crystal, space group, system, theory, remark, me* [mₑ], experimental value
SrH₄O₂Br₂, "C2/m, no. 12", -, DFT-PBEsol, -, 0.44, -
BaAsBS₄, "C2/m, no. 12", -, DFT-r2SCAN, -, 0.70, -
MgBeSi2As4, I-4, -3% biaxial strain in the (001) plane, DFT-HSE06, -, 0.31, -
cesium tantalum iodide (CsTaI₆), "C2/m, no. 12", -, vdW-DF-C09, doubtful, 0.77, -
sodium lithium molybdenum oxide (NaLiMoO₄), "I4̄, no. 82", -, DFT-HSE06, -, 2.99, -
LaInMgTeSe₂, "Pm, no. 6", -, DFT-PBEsol, doubtful, 0.81, -
CaZnGe₂O₆, "R3̄, no. 148", -, WC, -, 0.37, -
Al₄Se₄TeS, "Pmm2, no. 25", "+3% biaxial strain in (100), no Poisson relaxation", DFT-PBEsol, -, 0.23, -
C3H9Br2ITe, C2/c, -, AM05, doubtful, 5.00, -
RbAu₂PSe₄, "I222, no. 23", +1.5% isotropic strain within the (001) plane, r²SCAN+SOC, -, 0.80, -
zinc oxide (ZnO), "P3m1, no. 156", +2.4% isotropic strain within the (0001) plane, TASK, -, 0.25, "unstrained ZnO (wurtzite, P63mc): electron mass = 0.24 m_e"
CH₃Cl, "P2₁/c, no. 14", -, HSE06+D3(BJ), -, 2.09, -
C8H6N2O2S4, P-1, at 0.5 GPa, rVV10, doubtful: the cell isn't fully relaxed, 0.85, -
SrS3, Aea2, -, vdW-DF3-opt1, -, 0.72, -
Li-Nb-Ir-Ga compound LiNbIrGa, "F4̄3m, no. 216", -, HSE12, -, 0.32, -
sodium hafnium fluoride (Na₂HfF₆), "Immm, no. 71", -, DFT-PBEsol, -, 4.00, -